| Formula | Symmetry | Method | Lowest optical phonon frequency at Γ (imaginary shown as negative) [cm^-1] |
|---|---|---|---|
| Ag2InAlS2Se2 | P1 | PBEsol | 28.31 |